At the r²SCAN ΔSCF on r²SCAN+rVV10 geometries level, a surface Ga atom (bonded to 3 O, and to F of the adsorbate; 0.1 Å above the adsorbate-free surface's top heavy atom) beside reacted MoF6 (split into F4Mo (on Ga and O) and 2 × F (on Ga)) on bare β-Ga2O3(010) (coverage 0.73 per nm²) (remark: its lab check passed, but had no case like this; the surface is metastable, as it has a lower form; other products may be lower) shows a ΔE_B(Ga 2p3/2) relative to the substrate line of -0.49 eV, an initial-state contribution to the substrate-referenced gallium 2p3/2 binding-energy shift of -0.78 eV and a Ga 2p3/2 core-level shift from the substrate line (final-state part only) of 0.29 eV.

At the PBEsol ΔSCF on r²SCAN+rVV10 geometries level, a surface Ga atom (bonded to 3 As, and to O of the adsorbate; 0.2 Å below the adsorbate-free surface's top heavy atom) beside the adsorbed product of the step H2O → OH* + H* (H2O dissociates at a bond to H) on clean GaAs(110) surface (θ = 0.74 nm⁻²) (remark: its lab check passed, but had no case like this; the product may have lower forms) shows a ΔE_B(Ga 2p3/2) relative to the substrate line of -0.19 eV.